DFT results

1. V_N near the Si3N4/Si(111) interface, at a depth of 0.8 Å in amorphous Si3N4 from interface 1, 3-fold coordinated by Si: r²SCAN (remark: one site in one model; the same calculation in HSE06 missed its lab check) effective correlation energy U (charge 0) -0.21 eV
2. amorphous GaZnO_x (Ga/Zn = 1/1), O atom (bonded to 2 Ga and 2 Zn at 1.86 to 2.21 Å), pristine, quenched model 5: LAK on r²SCAN geometries (remark: such values missed their lab check; a learned potential made the glass) quadrupole coupling C_Q of ¹⁷O 2.63 MHz
3. monoclinic ZrO2 (space group P21/c), Sr on Zr's site, net spin 1 μB at charge -1 and 0 μB at charge -2: HISS (remark: one charge is never the lowest (negative U); such values missed their lab check) emission width at 0 K (electron capture at charge -1) 0.70 eV
4. gas-phase dissociation TePh2⁻ → TePh + Ph⁻: ωB97M-V//ωB97X-D3(BJ) (remark: not checked against measurements; the ion is at best metastable) dissociation energy at 0 K 1.47 eV
5. the aqueous cleavage of the Si-Si bond of SiH3-SiH3 (a cluster model of silicon) by OH⁻, no further explicit waters, etchant at 1 mol/L, associative path: ωB97M-V/C-PCM//B3LYP-D4 (remark: this method missed its lab check; the change with temperature is unreliable; the vibrations don't confirm a saddle; with so few waters the barrier may be far off) log10 of the Eyring rate per bond in s⁻¹ (80 °C, 1 mol/L of etchant) 9.4
6. rhombohedral LaAlO3 (space group R-3c), Mg_Al-V_O pair, charge +1, atom: Mg with 5 O at 1.90 to 1.97 Å, part of the defect: PBEsol ΔSCF on r²SCAN geometries (remark: such values missed their lab check, which had only other elements; the frozen core may make Mg's shifts 10 to 20% too large) core-level Mg 2p binding-energy shift (relative to Mg on Al's site at charge -1) 0.61 eV
7. the reaction SiH3OC(CH3)(CHC(CH3)(O))* → SiH2OC(CH3)(CHC(CH3)(O))* + H* on Ni/Si-terminated NiSi(010) (axes b < a < c): harmonic transition-state theory on rev-vdW-DF2 (remark: this method missed its lab check on barriers; a lower, chelated state may have been missed; the barrier may be too low, as DFT didn't follow the whole path) log10 of the forward rate constant in s⁻¹ (200 °C) 11.9, log10 of the forward rate constant in s⁻¹ (300 °C) 12.2, log10 of the forward rate constant in s⁻¹ (400 °C) 12.3
8. amorphous In-Ga oxide (In:Ga = 2:1), O atom (bonded to 3 In; 3.79 Å from the defect) at interstitial H (charge -1; as H on metal; nearest metals Ga at 1.7 Å, In at 1.9 Å, In at 2.9 Å, In at 3.2 Å and Ga at 3.6 Å): r²SCAN (remark: not checked against measurements; a learned potential made the glass; usually not the lowest form at this charge; without the cell's charged background, about 0.2 eV higher per unit of positive charge; with the core hole its sign may differ) initial-state O 1s binding-energy shift (relative to its element's mean in the defect-free film) -0.29 eV, initial-state O 1s binding-energy shift (relative to the same atom without the defect) -0.04 eV